DFT (LDA) gives monoclinic ordered InTe0.5S0.5 (P2_1/m) an energy relative to the Fmmm ordering of -14.70 meV per atom.